We ran PBEsol on rescaled r2SCAN geometries on a freestanding 0.7 nm thick membrane with (01-11) surface orientation, made of Ta2N (ditantalum nitride) (space group P-3m1, no. 164) (slab of 9 atomic planes cleaved to leave Ta 0.18 Å above the underlying N plane on each face, conduction along [2-1-10] at 300 K) (remark: not checked against measurements) and found that its width-normalised ballistic conductance for a chemical potential shift of -0.2 eV is 3.98 G₀/nm, its width-normalised ballistic conductance for a chemical potential shift of -0.1 eV is 4.34 G₀/nm, its width-normalised ballistic conductance for a chemical potential shift of +0.1 eV is 3.65 G₀/nm and its width-normalised ballistic conductance for a chemical potential shift of +0.2 eV is 4.19 G₀/nm.